DFT results

formula	case	method	remark	result
the gas-phase dissociation PH2(vinyl) → PH2 + C2H3	-	ωB97M-V//ωB97X-D3(BJ)	not checked against measurements	D_0 3.47 eV
Mo (110), bare	reaction MoO2(acac)2 → MoO(acac)2* + O* (MoO2(acac)2 = bis(acetylacetonato)dioxomolybdenum) at a full inhibitor layer of aniline (bound by aniline → C6H6N* + ½ H2; 2.6 per nm²), 1.54 nm² cell	rev-vdW-DF2//r2SCAN+rVV10	not checked against measurements; from a constrained structure, not a true saddle	ΔE‡ relative to the separated reactants 0.07 eV; activation barrier from the adsorbed state 1.10 eV; shift of the transition-state energy by the inhibitor, inhibited less uninhibited surface, each at its best site 5.77 eV
GaCl3 on clean Si(100)-p(2×2) with buckled dimers	coverage 0.85 per nm², reacted: split into Ga (on Si) and 3 × Cl (on Si), 3 Ga-Cl bonds opened	ωB97M-V//r2SCAN+rVV10	the same calculation in r2SCAN+rVV10 missed its lab check; counts from the monomer, though the vapour can be largely dimers; other products may be lower	reactive adsorption energy from the gas (negative if exothermic) -4.10 eV
a-InGaZnO4 (cooling rate 270 K/ps)	Zn atom (with a share of the trapped electrons; neighbours O at 1.91, 1.94 and 1.94 Å; nearest metal Zn at 2.42 Å; 3.64 Å from the defect) at interstitial H (charge -1; as a hydroxyl; nearest metals In at 2.7 Å, In at 2.8 Å, Ga at 3.2 Å, In at 3.5 Å and Zn at 3.5 Å)	HSE06 ΔSCF on r2SCAN geometries	not checked against measurements; a learned potential made the glass; it may ionize in a larger cell; metals trap two of the electrons, and in HSE06 such forms are almost never as stable as charge +1; without the cell's charged background, about 0.2 eV higher per unit of positive charge	ΔBE(Zn 2p) relative to the Zn mean in the defect-free film -0.68 eV
amorphous In-Ga-Zn oxide (In:Ga:Zn = 3:1:2)	In atom (neighbours O at 2.08, 2.10, 2.13, 2.16, 2.21 and 2.47 Å; nearest metal In at 3.12 Å; 5.01 Å from the defect) at an O vacancy (charge +1; the missing O was bonded to 2 In, 1 Ga and 1 Zn; nearest metals In at 1.7 Å, In at 1.9 Å, Ga at 2.2 Å, Zn at 3.0 Å and Ga at 3.4 Å)	LAK on r2SCAN geometries	a learned potential made the glass; it may ionize in a larger cell; this form is never the stable one in HSE06	s-orbital spin population in the atom's PAW sphere 0.002 electrons; l = 1 projected spin population in the atom's PAW augmentation sphere 0.001 electrons; d spin density integrated over the atom's PAW sphere 0.001 electrons
chlorine-terminated Si(001)-2×1 surface	reaction GeH4(g) + Cl* → GeH3* + HCl(g) (exchange with a surface group; the two bonds swap partners) at a surface Ge atom next to Si, 2.36 nm² cell	rev-vdW-DF2//r2SCAN+rVV10	not checked against measurements	activation energy from the adsorbed state 1.40 eV; ΔE_TS with reactants at infinite separation as reference 1.27 eV; reverse activation energy from the adsorbed products 1.03 eV
cyclo[CCCHCHCHCH]* → cyclo[CCCCHCHCH]* + H* on Ir(211)	-	optB88-vdW//rev-vdW-DF2	the same calculation in rev-vdW-DF2 missed its lab check	activation energy from the adsorbed reactant 1.09 eV
diffusion of the Sc self-interstitial along the coincidence interface of Al3Sc(111) with N-terminated WC-type TaN(0001)	matched at 1:4 surface cells, rotated by 0°, TaN strained by -1.6% and -1.6%	PBEsol	the same calculation in r2SCAN missed its lab check; an idealized interface; the defect's lowest form includes an antisite, and might come apart; a path might leave an antisite behind; the defect probably lies lower away from the interface	migration energy along [10-1] 2.62 eV; migration energy along [-12-1] 2.62 eV; migration barrier along the easiest direction, referenced to bulk 1.80 eV; migration barrier in the easiest direction minus the bulk's, plus the segregation energy -0.14 eV
aqueous [Cu(HO2)(OH)(H2O)3]	square pyramidal, doublet, ligand bound by 1 O, protonated at O; ligand, in any protonation state: peroxide	ωB97M-V/SMD//B3LYP-D4 with no outer waters	-	Wiberg bond index between Cu and the ligand O atom 0.30; WBI(Cu–OH) 0.32; Cu–O_w Wiberg bond index (min) 0.05; maximum Cu–OH₂ Wiberg bond index 0.15
CsCl-type RuSi(110) roughened by a half-monolayer strip of its own atoms between two straight steps	steps about 12.4 Å apart, 72 Å² surface cell	LAK + Boltzmann transport	the same calculation in r2SCAN missed its lab check on pure metals	non-specularity 1 − p of electron scattering (0 if specular) 0.467; surface-scattering contribution to the resistivity–thickness product per surface, thick-film limit, averaged over current directions 15.08 μΩ cm nm; surface-scattering resistivity × thickness per surface of a thick film, for transport along the steps in the [001] direction 8.75 μΩ cm nm; Δρ·d per surface (thick-film limit, current along [1-10], across the steps) 21.33 μΩ cm nm
the gas-phase ion-pair formation e⁻ + SiH(NHMe) → Si(NHMe)⁺ + H⁻ + e⁻	-	B2GP-PLYP-D3(BJ)//ωB97X-D3(BJ)	not checked against measurements	thermochemical reaction threshold ΔE(0 K) 9.20 eV
4H-SiC	Re-on-Si substitution (ReSi), on the quasi-cubic site of Si, net spin 2 μB at charge +1 and 1 μB at charge 0	HISS	such values missed their lab check	free-to-bound emission linewidth at 0 K (electron capture in charge state +1) 0.31 eV; luminescence band width at 0 K for capture of a hole by the defect with charge 0 0.32 eV